{"formula": "a-SiO2 slab with 4.1 surface OH per nm²", "case": "chlorotrimethylsilane adsorbed, 1.45 nm² cell", "xc": "optB88-vdW//r2SCAN+rVV10", "remark": "not checked against measurements; one patch of a glass that a learned potential made; the slab has a lower form", "adsorption energy of the intact molecule, negative when bound [eV]": -1.07}
{"formula": "unsupported (101) nanosheet comprising 2 cationic layers of t-HfO2 (P42/nmc)", "case": "indexed on a 3.6 × 3.6 × 5.2 Å cell, bare", "xc": "LDA on r2SCAN+rVV10 geometries", "remark": "not checked against measurements", "surface energy σ (mean of both faces) [J/m^2]": 1.41, "energy with respect to the bulk monoclinic (P21/c) phase [meV per cation]": 1100.3, "E(parent bulk) − E(monoclinic P21/c bulk) [meV per cation]": 114.6, "absolute vacuum-level difference between the two surfaces [eV]": 0.00}
{"formula": "amorphous InGaZnO4 with 6.9 OH per nm²", "case": "surface Ga atom (bonded to 4 O, and to S of the adsorbate; 2.4 Å below the adsorbate-free surface's top heavy atom) beside intact adsorbed EtSH, coverage 0.86 per nm²", "xc": "r2SCAN ΔSCF on r2SCAN+rVV10 geometries", "remark": "its lab check passed, but had no case like this; one small patch, and a learned potential made the glass; the surface is metastable, as it has a lower form", "Ga 2p3/2 BE shift from the substrate signal [eV]": 0.46, "Ga 2p3/2 initial-state shift vs. the substrate line [eV]": 0.40, "core-hole screening contribution to the Ga 2p3/2 BE shift relative to the substrate signal [eV]": 0.06}
{"formula": "β-Si3N4(0001) termination carrying 6.0 NH2 + 6.0 NH per nm²", "case": "Cl atom (in Cl3Hf; bonded to Hf) of the adsorbed product of the step N-H* + HfCl4 → N-HfCl3* + HCl, coverage 0.67 per nm²", "xc": "r2SCAN ΔSCF on r2SCAN+rVV10 geometries", "remark": "not checked against measurements; the product may have lower forms", "Cl 2p3/2 BE shift (reference: Cl attached to Hf in HfCl4 vapor) [eV]": -4.00, "Cl 2p3/2 initial-state shift vs. Hf-bound Cl in HfCl4(g) [eV]": -2.87, "final-state contribution to the Cl 2p3/2 core-level shift relative to Cl bonded to Hf in gas-phase HfCl4 [eV]": -1.13}
{"formula": "Ru(0001) (clean surface)", "case": "reaction [C4H7O]* + Ru(EtCp)(dmpd) → dmpd* + [C4H7O]Ru(EtCp)* (Ru(EtCp)(dmpd) = (2,4-dimethylpentadienyl)(ethylcyclopentadienyl)ruthenium) at a full inhibitor layer of butanal (bound by butanal → C4H7O* + ½ H2; 3.8 per nm²), 1.57 nm² cell, gas at 10 Pa", "xc": "transition-state theory on r2SCAN+rVV10", "remark": "not checked against measurements; from a constrained structure, not a true saddle; the final products' energy is unknown; with estimated vibrations", "base-10 logarithm of the per-site net rate in s⁻¹ at 150 °C, assuming no competing reactions": -55.3, "base-10 logarithm of the per-site net rate in s⁻¹ at 250 °C, assuming no competing reactions": -44.9, "base-10 logarithm of the per-site net rate in s⁻¹ at 350 °C, assuming no competing reactions": -37.8}
{"formula": "Nb-segregated Mo(110)/TiN(001) coincidence interface", "case": "one solute atom per 0.84 nm², matched at 12:10 surface cells, rotated by 26.2°, TiN strained by -1.9% and -4.1%", "xc": "DFT (r2SCAN)", "remark": "not checked against measurements; an idealized interface, with no sites tried inside the TiN; may not be fully relaxed; the fracture surfaces are metastable", "free-surface segregation energy of a solute from a substitutional site in bulk Mo to the TiN fracture surface (negative if bound) [eV]": 4.28}
{"formula": "Si(100)-(2×1):H,OH with one of each on every dimer and all OH along the same edge of the row", "case": "surface Si atom (bonded to O and 2 Si, and to F of the adsorbate; 1.5 Å below the adsorbate-free surface's top heavy atom) beside reacted F2 (split into 2 × F (on Si)), coverage 0.85 per nm²", "xc": "r2SCAN+rVV10", "remark": "other products may be lower", "interatomic distance between bonded Si and O atoms [Å]": 1.64, "r(Si-Si) [Å]": 2.34, "Si(surface)-F(adsorbate) bond distance [Å]": 1.61}
{"formula": "(0001)-oriented α-Al2O3 with its surface hydroxylated to 15.3 bridging OH per nm²", "case": "Si atom (in C3H7Cl2Si; bonded to C and 2 Cl, and to O of the surface) of the adsorbed product of the step O-H* + Si(nPr)Cl3 → O-Si(nPr)Cl2* + HCl, coverage 0.73 per nm²", "xc": "HSE06 ΔSCF on r2SCAN+rVV10 geometries", "remark": "its lab check passed, but had no case like this; the product may have lower forms", "Si 2p3/2 XPS binding energy referred to the vacuum level of the surface before adsorption and calibrated to a single measured peak [eV]": 106.63}
{"formula": "Mo", "sg": "Im-3m", "case": "migration of a substitutional Ge impurity atom into a neighboring V_Mo, 2.73 Å jump with fractional vector 0.5, 0.5, 0.5", "xc": "DFT (r2SCAN)", "remark": "not checked against measurements", "activation barrier for the jump [eV]": 0.36}
{"formula": "C2/m β-Ga2O3 as a free-standing (-201) film of 2 cation layers", "case": "indexed on a 12.2 × 3.0 × 5.8 Å cell, bare", "xc": "r2SCAN+rVV10", "remark": "not checked against measurements; the film left that phase as it relaxed, and what it became depends on the search", "interlayer spacing between cation layers 1 and 2 (numbered from the surface with the higher vacuum level) [Å]": 1.961}
{"formula": "Cu(111) (clean surface)", "case": "reaction Mo(MeCp)(CO)2(NO) → Mo(MeCp)(CO)(NO)* + CO* (Mo(MeCp)(CO)2(NO) = dicarbonyl(methylcyclopentadienyl)(nitrosyl)molybdenum), 0.88 nm² cell", "xc": "rev-vdW-DF2//r2SCAN+rVV10", "remark": "r2SCAN+rVV10 missed its lab check on barriers; a lower path may exist; the saddle may be that of another motion", "E_TS − E_IS, with the adsorbed state as initial state (IS) [eV]": 0.48, "ΔE‡ relative to the separated reactants [eV]": -0.26}
{"formula": "formation of SiH* and iPr-AMD* from SiHN(C(CH3)(NCH(CH3)2))(CH(CH3)2)* on δ-Ni2Si(100) terminated by nickel (unit cell edges b < a < c)", "case": "iPr-amd: N,N'-diisopropylacetamidinate", "xc": "r2SCAN+rVV10//rev-vdW-DF2", "remark": "not checked against measurements", "energy of reaction with all species adsorbed separately [eV]": 0.26}